Calculated properties

compound, symmetry, functional, result
C12H8CoN4O2, P21/c, r²SCAN+rVV10, mean Bader charge (Co) 1.35 e; mean Bader charge (C) 0.41 e; mean Bader charge (O) -1.23 e; mean Bader charge (N) -1.11 e; mean Bader charge (H) 0.08 e
MgTaFe4, F-43m, r²SCAN, mean Bader charge (Mg) 1.58 e; mean Bader charge (Ta) 0.67 e; mean Bader charge (Fe) -0.56 e
V3WRu2, Cmmm, r²SCAN, mean Bader charge (V) 1.00 e; mean Bader charge (W) -0.66 e; mean Bader charge (Ru) -1.17 e
La2MnAl3, P63/mmc, r²SCAN, mean Bader charge (La) 1.07 e; mean Bader charge (Mn) -0.36 e; mean Bader charge (Al) -0.60 e
C10H8Cl2F4Hg2O2, P-1, r²SCAN+rVV10, mean Bader charge (Hg) 0.75 e; mean Bader charge (H) 0.05 e; mean Bader charge (C) 0.42 e; mean Bader charge (O) -1.20 e; mean Bader charge (Cl) -0.51 e; mean Bader charge (F) -0.68 e
Y3Ni6Al2, Im-3m, r²SCAN, mean Bader charge (Y) 1.46 e; mean Bader charge (Ni) -1.08 e; mean Bader charge (Al) 1.10 e
Ba2Cu2HfSe5, C2/m, r²SCAN+rVV10, mean Bader charge (Ba) 1.43 e; mean Bader charge (Cu) 0.36 e; mean Bader charge (Hf) 2.08 e; mean Bader charge (Se) -1.13 e
La2Y3ScTe6, C2/m, r²SCAN+rVV10, mean Bader charge (La) 1.42 e; mean Bader charge (Y) 1.65 e; mean Bader charge (Sc) 1.52 e; mean Bader charge (Te) -1.55 e